First-principles data

MACE-MPA-0 (machine-learned potential) predicts that a neutral sulfur-on-antimony antisite defect (3-fold site) in a sheet of AsS2Sb2 (30-atom supercell, elemental reference states) has a ΔEf of 0.4 eV. hybrid DFT (HSE06) predicts that neutral interstitial gold in trigonal intermetallic Ni3Au2CuSn6 (P-31m) (36-atom supercell, elemental reference states) (remark: doubtful: it includes the strain energy of another functional's geometry) has a ΔEf of 0.0 eV. DFT-PBEsol predicts that a neutral cobalt-site vacancy (site 1 of 2) in monoclinic cobalt boride Co4B3 (C2/c) (42-atom cell, B-rich growth conditions) has a ΔEf of 1.2 eV. SevenNet-l3i5 (machine-learned potential) predicts that a neutral Mo vacancy (site 1 of 2) in a sheet of TaMo2S6 (27-atom cell, from the pure elements) has a ΔEf of 4.6 eV. r²SCAN+D3(BJ)-ATM gives a neutral Ga vacancy in orthorhombic Ga2Se3 (Imm2) (45-atom cell, Se-rich) (remark: doubtful: it includes the strain energy of another functional's geometry) a ΔEf of 2.0 eV. MACE-MPA-0 (machine-learned potential) gives a neutral gold-site vacancy in cubic intermetallic AuAg7 (Fm-3m) (32-atom cell, Au-rich growth conditions) a ΔEf of 1.0 eV. DFT-PBEsol predicts that a neutral Rh vacancy in RhPtCu2 (P4/mmm) (32-atom cell, from the pure elements) has a ΔEf of 0.9 eV. DFT (r2SCAN) gives a neutral oxygen-site vacancy (site 3 of 4) in triclinic cesium lithium titanium oxide Cs2Li2TiO4 (P-1) (36-atom supercell, elemental reference states) a ΔEf of 6.4 eV. DFT (r2SCAN) gives a neutral Zn vacancy in ZnCr2Te4 (Fd-3m) (28-atom cell, from the pure elements) a ΔEf of 1.3 eV. hybrid DFT (HSE06) predicts that a neutral Nb vacancy in a sheet of NbSn2S6 (36-atom cell, from the pure elements) (remark: doubtful: it includes the strain energy of another functional's geometry) has a ΔEf of 7.6 eV. hybrid DFT (HSE06) predicts that a neutral iodine-site vacancy (5-fold site) in alpha-CdCs2I4 (P21/m) (28-atom supercell, elemental reference states) (remark: doubtful: it includes the strain energy of another functional's geometry) has a ΔEf of 2.9 eV. MACE-MPA-0 (machine-learned potential) gives a neutral germanium-on-carbon antisite defect in orthorhombic CGeY3 (Cmcm) (30-atom supercell, elemental reference states) a ΔEf of 0.2 eV.